Hf-Co-Cu-Au compound Hf6Co4Cu5Au (space group Amm2), at 16 GPa by DFT (r2SCAN) => maximum first-shell Cu–neighbour separation r_max 3.093 Å, (V − V0)/V0 -8.362 %